* 1,2,4-triazole adsorbed on bare Mo(110), coverage 0.89 per nm², intact: rev-vdW-DF2 d$_{min}$(N_ads-Mo_surf) 2.12 Å